First-principles data

Compound; Symmetry; Case; Functional; Result
orthorhombic Ge8SiC; Imm2, #44; -3.6% biaxial strain in the (001) plane, other dimensions held; PET-OMAD-S (machine-learned potential); "energy relative to the unstrained structure 32.50 meV per atom; ⟨σ∥⟩ (tension positive) -7.896 GPa"
Mo; -; +1% uniaxial strain along [110], other dimensions held; spline MEAM (force field); "energy relative to the unstrained structure 1.860 meV per atom; σ (uniaxial, tension positive) 3.737 GPa"
ErFe2Si2; I4/mmm; +1% biaxial strain in the (001) plane; SevenNet-l3i5 (machine-learned potential); "energy relative to the unstrained structure 2.198 meV per atom; ⟨σ∥⟩ (tension positive) 2.428 GPa"
monoclinic CaBiS2Br; C2/m, #12; +1% biaxial strain in the (010) plane; WC; "energy relative to the unstrained structure 1.104 meV per atom; ⟨σ∥⟩ (tension positive) 0.648 GPa"